Calculated properties

BaHfSeS2 [P4/mmm]; r2SCAN+rVV10; hydrostatic pressure coefficient of the energy gap -20.8 meV/GPa; calculated ∂Eg/∂(ln V) 1.63 eV; calculated dE_g^dir/d ln V 2.68 eV; bulk modulus 78.4 GPa
La3Ga5NbO14 [C2]; DFT-r2SCAN; hydrostatic pressure coefficient of the energy gap 21.7 meV/GPa; calculated ∂Eg/∂(ln V) -2.85 eV; calculated dE_g^dir/d ln V -3.65 eV; bulk modulus 131 GPa
TaIrSe4 [Pmn21]; r2SCAN+rVV10; hydrostatic pressure coefficient of the energy gap -45.5 meV/GPa; calculated ∂Eg/∂(ln V) 1.56 eV; calculated dE_g^dir/d ln V 0.90 eV; bulk modulus 34.3 GPa
Ag1 Cs2 F4 [Cmce, #64]; DFT-r2SCAN; hydrostatic pressure coefficient of the energy gap -106 meV/GPa; calculated ∂Eg/∂(ln V) 3.25 eV; calculated dE_g^dir/d ln V 4.08 eV; d ln μ/d ln V of the magnetic moment μ 0.11; bulk modulus 30.5 GPa
hexagonal Gd2O2S [P-3m1, #164]; DFT-r2SCAN; hydrostatic pressure coefficient of the energy gap 24.1 meV/GPa; calculated ∂Eg/∂(ln V) -2.91 eV; calculated dE_g^dir/d ln V -3.15 eV; d ln μ/d ln V of the magnetic moment μ 0.02; bulk modulus 121 GPa
Be1 S5 Zn4 [I-4m2, #119]; DFT-r2SCAN; hydrostatic pressure coefficient of the energy gap 57.8 meV/GPa; calculated ∂Eg/∂(ln V) -4.74 eV; calculated dE_g^dir/d ln V -4.74 eV; bulk modulus 82.0 GPa
NdCuSe2 [P21/c]; DFT-r2SCAN (remark: 4f levels left out); hydrostatic pressure coefficient of the energy gap -4.5 meV/GPa; calculated ∂Eg/∂(ln V) 0.30 eV; calculated dE_g^dir/d ln V 0.30 eV; bulk modulus 66.7 GPa
C6H6As2Cl4N2 [P-1]; r2SCAN+rVV10; hydrostatic pressure coefficient of the energy gap -17.5 meV/GPa; calculated ∂Eg/∂(ln V) 0.18 eV; calculated dE_g^dir/d ln V 0.61 eV; bulk modulus 10.4 GPa
8H-BaMnO3 [P63/mmc]; r2SCAN+U; hydrostatic pressure coefficient of the energy gap 29.6 meV/GPa; calculated ∂Eg/∂(ln V) -3.32 eV; calculated dE_g^dir/d ln V -2.86 eV; d ln μ/d ln V of the magnetic moment μ 0.38; bulk modulus 112 GPa
MnTi2(PO4)3 [R-3c]; r2SCAN+U; hydrostatic pressure coefficient of the energy gap -3.0 meV/GPa; calculated ∂Eg/∂(ln V) 0.43 eV; calculated dE_g^dir/d ln V 0.45 eV; d ln μ/d ln V of the magnetic moment μ 0.17; bulk modulus 140 GPa
B3 H8 Na1 [Pmmn, #59]; r2SCAN+rVV10; hydrostatic pressure coefficient of the energy gap -181 meV/GPa; calculated ∂Eg/∂(ln V) 3.24 eV; calculated dE_g^dir/d ln V 3.24 eV; bulk modulus 17.9 GPa
B1 Cl1 N2 Sr2 [Pnma, #62]; DFT-r2SCAN; hydrostatic pressure coefficient of the energy gap 67.7 meV/GPa; calculated ∂Eg/∂(ln V) -3.85 eV; calculated dE_g^dir/d ln V -3.94 eV; bulk modulus 56.9 GPa
NiAu2(CN)8·8H2O [P-1, #2]; r2SCAN+rVV10; hydrostatic pressure coefficient of the energy gap -75.4 meV/GPa; calculated ∂Eg/∂(ln V) 1.30 eV; calculated dE_g^dir/d ln V 1.30 eV; d ln μ/d ln V of the magnetic moment μ -0.03; bulk modulus 17.3 GPa
B2 Be1 Na2 O5 [C2/c, #15]; DFT-r2SCAN; hydrostatic pressure coefficient of the energy gap 141 meV/GPa; calculated ∂Eg/∂(ln V) -6.55 eV; calculated dE_g^dir/d ln V -6.95 eV; bulk modulus 46.6 GPa
Ba2 Mn2 S5 [C2/m, #12]; DFT-r2SCAN; hydrostatic pressure coefficient of the energy gap 23.7 meV/GPa; calculated ∂Eg/∂(ln V) -1.12 eV; calculated dE_g^dir/d ln V -1.71 eV; d ln μ/d ln V of the magnetic moment μ 0.32; bulk modulus 47.4 GPa
Rb1 S2 Y1 [R-3m, #166]; r2SCAN+rVV10; hydrostatic pressure coefficient of the energy gap -41.6 meV/GPa; calculated ∂Eg/∂(ln V) 2.02 eV; calculated dE_g^dir/d ln V 1.48 eV; bulk modulus 48.6 GPa
H3 La1 [Fm-3m, #225]; DFT-r2SCAN; hydrostatic pressure coefficient of the energy gap -21.3 meV/GPa; calculated ∂Eg/∂(ln V) 1.73 eV; calculated dE_g^dir/d ln V 1.36 eV; bulk modulus 81.2 GPa [measured: bulk modulus 90 GPa]
H4 O4 P2 Sr1 [C2/c, #15]; r2SCAN+rVV10; hydrostatic pressure coefficient of the energy gap -8.7 meV/GPa; calculated ∂Eg/∂(ln V) 0.16 eV; calculated dE_g^dir/d ln V -0.17 eV; bulk modulus 18.1 GPa
CoVO4 [Cmcm]; r2SCAN+U; hydrostatic pressure coefficient of the energy gap 2.1 meV/GPa; calculated ∂Eg/∂(ln V) -0.25 eV; calculated dE_g^dir/d ln V -0.42 eV; bulk modulus 118 GPa
Fe1 O8 Ta2 Zn2 [C2/c, #15]; r2SCAN+U; hydrostatic pressure coefficient of the energy gap -35.2 meV/GPa; calculated ∂Eg/∂(ln V) 5.01 eV; calculated dE_g^dir/d ln V 4.49 eV; d ln μ/d ln V of the magnetic moment μ 0.06; bulk modulus 143 GPa
HfTi2Ni4Sb4 [I-42m]; DFT-r2SCAN; hydrostatic pressure coefficient of the energy gap 5.0 meV/GPa; calculated ∂Eg/∂(ln V) -0.62 eV; calculated dE_g^dir/d ln V -0.58 eV; bulk modulus 124 GPa
K3 Mn1 O3 [P2_1/c, #14]; r2SCAN+U; hydrostatic pressure coefficient of the energy gap 55.1 meV/GPa; calculated ∂Eg/∂(ln V) -2.33 eV; calculated dE_g^dir/d ln V -2.47 eV; d ln μ/d ln V of the magnetic moment μ 0.11; bulk modulus 42.3 GPa
Cr1 P1 S1 Se3 [C2/m, #12]; r2SCAN+rVV10; hydrostatic pressure coefficient of the energy gap -51.7 meV/GPa; calculated ∂Eg/∂(ln V) 1.28 eV; calculated dE_g^dir/d ln V 1.28 eV; d ln μ/d ln V of the magnetic moment μ 0.18; bulk modulus 24.6 GPa
C14H12B2O4 [P2_1/c, #14]; r2SCAN+rVV10; hydrostatic pressure coefficient of the energy gap -73.9 meV/GPa; calculated ∂Eg/∂(ln V) 0.95 eV; calculated dE_g^dir/d ln V 0.77 eV; bulk modulus 12.8 GPa